Calculated properties

Be2Cd4HgSe8Zn [Cm] | PW91 (remark: doubtful: it includes the strain energy of another functional's geometry) | energy of mixing from BeCd2ZnSe4 and BeCd2HgSe4 in the Pm structure 2.411 meV/atom